First-principles data

When a free-standing 2D crystal of CuGaBr4 (+1% biaxial strain in its plane) is calculated with MACE-MPA-0 (machine-learned potential), the energy relative to the unstrained cell is 0.904 meV/atom and the mean in-plane stress, positive in tension is 0.330 N/m. When ordered Hf0.5Zr0.5O2 (Pmmn) (+2% biaxial strain in the (001) plane) is calculated with DFT (PBEsol), the energy relative to the unstrained cell is 15.04 meV/atom and the mean in-plane stress, positive in tension is 11.09 GPa. When a sheet of Hf2SSe2Te (-0.8% biaxial strain in its plane) is calculated with DFT (PBEsol), the energy relative to the unstrained cell is 1.333 meV/atom and the mean in-plane stress, positive in tension is -0.598 N/m. When Sn2GeSeTe2 (P-3m1) (+1.6% biaxial strain in the (0001) plane, other dimensions held) is calculated with DFT (PBE) (remark: doubtful), the energy relative to the unstrained cell is 4.034 meV/atom. When Sr2In2AlPb (P3m1) (+3.6% uniaxial strain along [1-100], other dimensions held) is calculated with PET-MAD-S 1.6 (machine-learned potential) (remark: doubtful: it relaxed to a cell whose proportions differ from the given one's by over 8%), the energy relative to the unstrained cell is 8.603 meV/atom and the uniaxial stress, positive in tension is 2.362 GPa. We ran DFT (PBEsol) on Zr3HfO8 (P-4m2) (+3% biaxial strain in the (110) plane) and found that its energy relative to the unstrained cell is 23.45 meV/atom and its mean in-plane stress, positive in tension is 10.62 GPa. We ran rigid-ion Morse (force field) on TiSiO4 (Cmmm) (+1.6% biaxial strain in the (010) plane, other dimensions held) and found that its energy relative to the unstrained cell is 10.29 meV/atom and its mean in-plane stress, positive in tension is 10.57 GPa. When TiVGe2Si2 (F222) (+0.8% uniaxial strain along [100]) is calculated with PET-OMAD-S (machine-learned potential), the energy relative to the unstrained cell is 0.750 meV/atom and the uniaxial stress, positive in tension is 2.083 GPa. We ran r2SCAN meta-GGA on NbVO5 (Cm) (-1.2% biaxial strain in the (001) plane) and found that its energy relative to the unstrained cell is 3.867 meV/atom and its mean in-plane stress, positive in tension is -3.853 GPa. When Al2InN3 (Cmc21) (+3% biaxial strain in the (001) plane, other dimensions held) is calculated with MACE-MPA-0 (machine-learned potential), the energy relative to the unstrained cell is 28.11 meV/atom and the mean in-plane stress, positive in tension is 11.23 GPa. When epsilon-Ag3Sn (Pmmn) (+4.5% biaxial strain in the (010) plane, other dimensions held) is calculated with DFT (PBE) (remark: doubtful), the energy relative to the unstrained cell is 41.27 meV/atom. We ran DFT (PBE) on a sheet of LaOBiS2 (-1.6% biaxial strain in its plane) and found that its energy relative to the unstrained cell is 6.393 meV/atom and its mean in-plane stress, positive in tension is -3.797 N/m. We ran DFT (PBEsol) on ScRh6C2Se2 (Pm) (+3% biaxial strain in the (010) plane, other dimensions held) (remark: doubtful) and found that its energy relative to the unstrained cell is 19.90 meV/atom. We ran revPBE+D3(BJ) on ordered CdSe0.5Te0.5 (R3m) (-2% biaxial strain in the (0001) plane) and found that its energy relative to the unstrained cell is 5.605 meV/atom and its mean in-plane stress, positive in tension is -1.464 GPa. When AuI (P4_2/ncm) (+4.5% biaxial strain in the (001) plane, other dimensions held) is calculated with PET-OMat-S+D3(BJ) (machine-learned potential), the energy relative to the unstrained cell is 10.81 meV/atom and the mean in-plane stress, positive in tension is 1.073 GPa. We ran PBE+D3 on BaCu2S2 (I4/mmm) (+2% uniaxial strain along [100]) and found that its energy relative to the unstrained cell is 2.708 meV/atom and its uniaxial stress, positive in tension is 2.260 GPa.